{"compound": "SrPd2P4", "space_group": "I4/mmm", "method": "OFR2", "density of states within about 0.4 eV of the Fermi level [states/eV per atom]": 0.228}